{"formula": "gas-phase DEA channel Ir(SiH3)(CO) + e⁻ → Ir(CO) + SiH3⁻", "xc": "ωB97M-V//ωB97X-D3(BJ)", "remark": "not checked against measurements; includes a large, rough spin-orbit shift", "thermodynamic threshold (T = 0 K) [eV]": 1.27}